DFT results

GGA-PBEsol gives the (10-10) facet of Pt3Np in P6_3/mmc a surface energy of 1.7 J/m2. r2SCAN meta-GGA predicts that GaTiGe in P4/nmm (remark: the magnetic order is undecided) has a largest atomic moment of 0.20 μB, a magnetisation of 0.06 T, a size of the spin polarisation at Fermi level of 19 % and a lead of parallel spins over the best other order of 2 meV per magnetic atom. r2SCAN meta-GGA gives Hf5U4P10 in C2/m a net magnetic moment of 0.0 μB/atom. r2SCAN meta-GGA predicts that InSc3Cu4Ba6O10S4 in Amm2 has a shear modulus of 48 GPa and a Young's modulus of 124 GPa. r2SCAN meta-GGA predicts that AlGaCa2O5 in Ima2 has a formation energy of -3.0 eV/atom. r2SCAN meta-GGA predicts that AlOF in Pnma has a bulk modulus of 104 GPa. r2SCAN meta-GGA predicts that Ta3HfIn3Ba5O18 in P2_1/m has a volume of 14 Å³/atom. r2SCAN meta-GGA predicts that the (0001) facet of Al2PtNa2 in R-3m has a work function of 2.5 eV. r2SCAN meta-GGA gives the (11-20) facet of Zn3CdO4 in P6_3mc a surface energy of 1.0 J/m2. r2SCAN+rVV10 gives RhTe2 in Pnma a bulk modulus of 78 GPa. r2SCAN+rVV10, against HSE06's band edges gives a germanium atom occupying an arsenic lattice site in chalcopyrite CdSiAs2 a dopant acceptor level above the valence-band top of 0.43 eV and a defect's deepest level, from the nearer band edge of 0.43 eV. r2SCAN meta-GGA gives WNb4K2O9 in P4mm a net magnetic moment of 0.0 μB/atom. HSE06 hybrid DFT predicts that NaK2SbO4 in P2/c has a calculated band gap of 4.0 eV. r2SCAN meta-GGA gives Na23Ag(CN2)12 in Cm a formation energy of -0.5 eV/atom. r2SCAN meta-GGA gives Al2ScGe in I4/mmm a mean energy of a set of vacancies of 1.60 eV. r2SCANh predicts that GaCu16B15S32 in P-4 has a calculated band gap of 2.6 eV. r2SCAN meta-GGA predicts that Pt3NiCo2 in Cmmm has a formation energy of -0.1 eV/atom. r2SCAN meta-GGA predicts that Mg2MoN3 in C2/m has a density of 5.12 g/cm³, an energy above competing phases of 151 meV/atom and a cohesive energy of 4.77 eV/atom. r2SCAN meta-GGA gives BiSn4In in C2/m a calculated band gap of 0.0 eV. r2SCAN meta-GGA predicts that V4Ti3RhS14 in P3 has a net magnetic moment of 0.1 μB/atom. r2SCAN+rVV10 predicts that Zr2O3Te in P4/nmm has a bulk modulus of 83 GPa. r2SCAN meta-GGA predicts that V3CuCa5O13 in P6_3/m has a density of 3.51 g/cm³, an energy above competing phases of -20 meV/atom and a cohesive energy of 5.89 eV/atom. r2SCAN meta-GGA predicts that CaAgReO5 in P4/nmm has a density of 5.34 g/cm³, an energy above competing phases of 38 meV/atom and a cohesive energy of 5.24 eV/atom. r2SCAN+rVV10 predicts that a neutral aluminum vacancy defect in Al2SbAs in R3m (aluminum chemical potential at its upper limit) has a formation energy of 2.7 eV.